1. Ga4TeSe2S (P3m1), point defect Ga_S[0], 32-atom supercell, elemental reference states: RPBE (remark: doubtful: it includes the strain energy of another functional's geometry) formation energy 2.63 eV
2. 4H-silicon carbide, point defect V_C[0] (site 1 of 2), 32-atom supercell, C-rich conditions: PBEsol formation energy 3.98 eV
3. Na6TlBi (R-3m), neutral Bi vacancy, 32-atom cell, from the pure elements: PBE (remark: doubtful: it includes the strain energy of another functional's geometry) formation energy 1.81 eV
4. In2AlP2As (P3m1), point defect V_As[0], 24-atom supercell, elemental reference states: PET-OMat-S (machine-learned potential) formation energy 1.81 eV
5. In3Ga3Al2N8 (Cm), point defect V_In[0] (site 3 of 3), 32-atom supercell, elemental reference states: r2SCAN+D3(BJ)-ATM (remark: doubtful: it includes the strain energy of another functional's geometry) formation energy 5.92 eV
6. GeSi2 (C2/m), point defect Cu_i[0], 36-atom supercell, Ge-rich conditions: MACE-MPA-0 (machine-learned potential) formation energy 1.25 eV
7. Zr2RuC (P63/mmc), neutral Zr interstitial, 32-atom cell, from the pure elements: PBEsol (remark: doubtful: the cell's symmetry or starting geometry may have kept it from a lower structure) formation energy 2.95 eV
8. ZnAl6SiN8 (Pm), point defect V_Al[0] (site 1 of 4), 32-atom supercell, elemental reference states: r²SCAN (remark: doubtful: it includes the strain energy of another functional's geometry) formation energy 9.15 eV
9. GeSi5 (P3m1), point defect V_Ge[0], 24-atom supercell, Ge-rich conditions: PBE formation energy 3.24 eV
10. Ni2AsSb (P-6m2), neutral As interstitial, 32-atom cell, from the pure elements: r²SCAN (remark: doubtful: it includes the strain energy of another functional's geometry) formation energy 3.70 eV
11. YHf2Zr (Pmm2), point defect Hf_Zr[0], 32-atom supercell, elemental reference states: PBEsol formation energy 0.03 eV
12. Sn4SiGe3 (P3m1), point defect Li_i[0], 32-atom supercell, elemental reference states: RPBE (remark: doubtful: it includes the strain energy of another functional's geometry) formation energy 0.12 eV
13. CsCl-type ZrRu, point defect V_Ru[0], 32-atom supercell, Zr-rich conditions: MACE-MPA-0 (machine-learned potential) formation energy 0.78 eV
14. Ba3ZrSn2O9 (P-3m1), neutral Ba vacancy (site 2 of 2), 45-atom cell, from the pure elements: LDA (remark: doubtful: it includes the strain energy of another functional's geometry) formation energy 9.38 eV
15. LiTi2O4 (I41/amd), neutral Li-on-Ti antisite, 28-atom cell, from the pure elements: PBE (remark: doubtful: it includes the strain energy of another functional's geometry) formation energy 0.69 eV
16. CeIr2Si2 (P4/nmm), neutral Si vacancy (4-fold site), 30-atom cell, from the pure elements: PET-OMat-S (machine-learned potential) formation energy 2.01 eV
17. Ga2S2Te (I41md), point defect Ga_Te[0], 30-atom supercell, elemental reference states: PBE (remark: doubtful: it includes the strain energy of another functional's geometry) formation energy 1.97 eV
18. Zn4TeSe3 (R3m), point defect V_Zn[0] (site 4 of 4), 32-atom supercell, elemental reference states: r²SCAN (remark: doubtful: it includes the strain energy of another functional's geometry) formation energy 2.78 eV
19. GeSi5N8 (I-4), neutral Si-on-N antisite (next to 3 Si), 28-atom cell, from the pure elements: PBE formation energy 6.95 eV
20. Ta3SbO10 (Pm), point defect V_O[0] (site 8 of 10), 28-atom supercell, elemental reference states: PBEsol formation energy 1.96 eV
21. Zn3Ta2O8 (C2/c), point defect V_O[0] (site 4 of 4), 26-atom supercell, elemental reference states: MACE-MPA-0 (machine-learned potential) formation energy 5.50 eV
22. L10 NiFe (P4/mmm), point defect V_Fe[0], (001) biaxial strain ε = -4.5%, 32-atom cell, Fe-rich limit: SevenNet-l3i5 (machine-learned potential) formation energy 0.80 eV
23. lanthanum oxyiodide (P4/nmm), point defect V_O[0], 24-atom supercell, elemental reference states: SCAN (remark: doubtful: it includes the strain energy of another functional's geometry) formation energy 7.03 eV
24. NaI (Fm-3m), neutral F interstitial, 32-atom cell, Na-rich: SevenNet-l3i5 (machine-learned potential) formation energy -2.60 eV